Crystal & Symmetry & System & Functional & Remark & Result \\
\hline
amorphous SiO₂ terminated with free OH groups at 1.4 per nm² & - & etch step (*O)2Si(OH)2 + H2O(g) → (*O)Si(OH)3 + *OH (H2O breaking the Si-O back bond; once the site has reacted with 1 H2O), reaction site: Si, initial bonds to O: 1.61, 1.62, 1.63 and 1.63 Å, bond broken: 1.63 Å, cell area: 1.45 nm² & r2SCAN+rVV10 & one patch of a glass that a learned potential made; one site of one small amorphous model; the surface is metastable, as it has a lower form & d(Si–O) of the new bond in the product 1.65 Å; d(O–H) of the new bond in the product 0.98 Å \\
monoclinic HfO2 & P21/c & Ca on Hf's site next to N on O's site, charge -2, spin 1/2, on the O site with 4 Hf at a mean 2.20 Å, about C1 symmetry, nucleus: Hf with 6 O at 2.08 to 2.24 Å and 1 N at 2.19 Å, 2.19 Å from the atom with the most spin & HSE06 & - & Voronoi spin population of the atom -0.007 electrons; s-orbital spin population in the atom's PAW sphere -0.001 electrons; l = 1 component of the spin population in the atom's PAW sphere -0.001 electrons; integrated d spin density inside the atomic PAW sphere -0.008 electrons \\